- TlMnCrCl6 [P312]: r2SCAN+U+rVV10 shifted to the HSE06 gap threshold energy for direct absorption of 1 per micrometer 3.04 eV, calculated absorption edge offset above E_g 0.30 eV, threshold energy for direct absorption of 10 per micrometer 3.94 eV, absorption coefficient at 589 nm from direct transitions 0.00 per μm, photovoltaic efficiency limit of a 0.5 μm film from direct optical transitions 4.4 %
- NaLi4I5 [I4/mmm]: r2SCAN shifted to the HSE06 gap + spin-orbit coupling threshold energy for direct absorption of 1 per micrometer 4.87 eV, calculated absorption edge offset above E_g 0.06 eV, threshold energy for direct absorption of 10 per micrometer 5.51 eV, absorption coefficient at 589 nm from direct transitions 0.00 per μm, photovoltaic efficiency limit of a 0.5 μm film from direct optical transitions 0.0 %
- Li2PrIrH8 [P-3m1]: r2SCAN shifted to the HSE06 gap (remark: 4f levels left out) threshold energy for direct absorption of 1 per micrometer 2.91 eV, calculated absorption edge offset above E_g 0.34 eV, threshold energy for direct absorption of 10 per micrometer 2.91 eV, absorption coefficient at 589 nm from direct transitions 0.00 per μm, photovoltaic efficiency limit of a 0.5 μm film from direct optical transitions 4.9 %
- Mn3Si3O10 [C2/c]: r2SCAN+U shifted to the HSE06 gap threshold energy for direct absorption of 1 per micrometer 3.13 eV, calculated absorption edge offset above E_g 0.04 eV, threshold energy for direct absorption of 10 per micrometer 3.22 eV, absorption coefficient at 589 nm from direct transitions 0.00 per μm, photovoltaic efficiency limit of a 0.5 μm film from direct optical transitions 2.6 %
- 4M-yttrium fluoroselenide: r2SCAN shifted to the HSE06 gap threshold energy for direct absorption of 1 per micrometer 3.55 eV, calculated absorption edge offset above E_g 0.50 eV, threshold energy for direct absorption of 10 per micrometer 3.92 eV, absorption coefficient at 589 nm from direct transitions 0.00 per μm, photovoltaic efficiency limit of a 0.5 μm film from direct optical transitions 1.3 %
- MnH2Cl4 [C2/m]: r2SCAN+U+rVV10 shifted to the HSE06 gap threshold energy for direct absorption of 1 per micrometer 5.36 eV, calculated absorption edge offset above E_g 0.71 eV, threshold energy for direct absorption of 10 per micrometer 6.54 eV, absorption coefficient at 589 nm from direct transitions 0.00 per μm, photovoltaic efficiency limit of a 0.5 μm film from direct optical transitions 0.0 %
- CaTiO5P [C2/c]: r2SCAN+U shifted to the HSE06 gap threshold energy for direct absorption of 1 per micrometer 4.81 eV, calculated absorption edge offset above E_g 1.83 eV, threshold energy for direct absorption of 10 per micrometer 5.74 eV, absorption coefficient at 589 nm from direct transitions 0.00 per μm, photovoltaic efficiency limit of a 0.5 μm film from direct optical transitions 1.0 %
- TaBiF8 [P21/m]: r2SCAN shifted to the HSE06 gap + spin-orbit coupling threshold energy for direct absorption of 1 per micrometer 5.89 eV, calculated absorption edge offset above E_g 0.05 eV, threshold energy for direct absorption of 10 per micrometer 6.10 eV, absorption coefficient at 589 nm from direct transitions 0.00 per μm, photovoltaic efficiency limit of a 0.5 μm film from direct optical transitions 0.0 %
- Rb2UO2Cl4·2H2O [P-1]: r2SCAN shifted to the HSE06 gap + spin-orbit coupling threshold energy for direct absorption of 1 per micrometer 4.21 eV, calculated absorption edge offset above E_g 0.20 eV, threshold energy for direct absorption of 10 per micrometer 4.46 eV, absorption coefficient at 589 nm from direct transitions 0.00 per μm, photovoltaic efficiency limit of a 0.5 μm film from direct optical transitions 0.0 %
- CsBrF2 [R-3m]: r2SCAN shifted to the HSE06 gap threshold energy for direct absorption of 1 per micrometer 6.91 eV, calculated absorption edge offset above E_g 2.00 eV, threshold energy for direct absorption of 10 per micrometer 7.12 eV, absorption coefficient at 589 nm from direct transitions 0.00 per μm, photovoltaic efficiency limit of a 0.5 μm film from direct optical transitions 0.0 %
- UCsO3F [P21/m]: r2SCAN shifted to the HSE06 gap threshold energy for direct absorption of 1 per micrometer 4.07 eV, calculated absorption edge offset above E_g 0.07 eV, threshold energy for direct absorption of 10 per micrometer 4.25 eV, absorption coefficient at 589 nm from direct transitions 0.00 per μm, photovoltaic efficiency limit of a 0.5 μm film from direct optical transitions 0.0 %
- MgTbKBr6 [P-31c]: r2SCAN+rVV10 shifted to the HSE06 gap (remark: 4f levels left out) threshold energy for direct absorption of 1 per micrometer 5.64 eV, calculated absorption edge offset above E_g 0.11 eV, threshold energy for direct absorption of 10 per micrometer 5.73 eV, absorption coefficient at 589 nm from direct transitions 0.00 per μm, photovoltaic efficiency limit of a 0.5 μm film from direct optical transitions 0.0 %
- C26H34Ag2N10O6 [P-1]: r2SCAN+rVV10 shifted to the HSE06 gap threshold energy for direct absorption of 1 per micrometer 4.23 eV, calculated absorption edge offset above E_g 0.23 eV, threshold energy for direct absorption of 10 per micrometer 4.45 eV, absorption coefficient at 589 nm from direct transitions 0.00 per μm, photovoltaic efficiency limit of a 0.5 μm film from direct optical transitions 0.0 %
- VO3H [P21/m]: r2SCAN+rVV10 shifted to the HSE06 gap threshold energy for direct absorption of 1 per micrometer 3.61 eV, calculated absorption edge offset above E_g 0.16 eV, threshold energy for direct absorption of 10 per micrometer 3.75 eV, absorption coefficient at 589 nm from direct transitions 0.00 per μm, photovoltaic efficiency limit of a 0.5 μm film from direct optical transitions 0.8 %
- NpCdO4 [Cmmm]: r2SCAN shifted to the HSE06 gap threshold energy for direct absorption of 1 per micrometer 4.12 eV, calculated absorption edge offset above E_g 0.86 eV, threshold energy for direct absorption of 10 per micrometer 4.25 eV, absorption coefficient at 589 nm from direct transitions 0.00 per μm, photovoltaic efficiency limit of a 0.5 μm film from direct optical transitions 0.3 %
- NbCoSr4O8 [Cmmm]: r2SCAN+U shifted to the HSE06 gap threshold energy for direct absorption of 1 per micrometer 4.21 eV, calculated absorption edge offset above E_g 0.56 eV, threshold energy for direct absorption of 10 per micrometer 4.72 eV, absorption coefficient at 589 nm from direct transitions 0.00 per μm, photovoltaic efficiency limit of a 0.5 μm film from direct optical transitions 0.0 %